Simulation summary

formula  case  method  remark  result
a-SiO₂ terminated by OH at an areal density of 4.1 nm⁻²  band of the Si-O stretch of OH bonded to Si (mixed with the motion of the slab's own bonds; the lower in wavenumber of 2 such; one mode per cell) at the reacting site before the step O-H* + O-Hf(C5H5)(NMe2)2* → (O)2Hf(C5H5)(NMe2)* + HNMe2 (earlier: HfCp(NMe2)3 binds at O-H and loses NMe2 as HNMe2), 1.5 nm² supercell  PBEsol  one small patch, and a learned potential made the glass  average interatomic distance in the bonds that stretch 1.646 Å
Si(100)-(2×1)-H phase with all dimers doubly occupied as H–Si–Si–H  band of the Hf-N stretch of N bonded to two C and Hf (mixed with the rock of CH3 bonded to C; skeletal bend at N bonded to two C and Hf; 3 modes per cell) at the reacting site after the step Si-H* + Hf(NEtMe)4 → Si-Hf(NEtMe)3* + HNEtMe, 1.2 nm² supercell  r2SCAN+rVV10  the product may have lower forms  average interatomic distance in the bonds that stretch 2.007 Å; Cartesian harmonic force constant k coupling the two atoms along their bond 20.0 eV/Å²; contrib. of named motion to band 30 %